Calculations on a neutral Sb atom on N's site in clean GaN(11-20) surface (surface cell area 1.14 nm²) with r²SCAN+rVV10 yield an average antimony–host bond length in the first atomic layer of the surface of 2.62 angstrom, a fourth-layer mean Sb–host bond length of 2.55 angstrom and a mean Sb-host bond length in the fourth subsurface layer of 2.54 angstrom.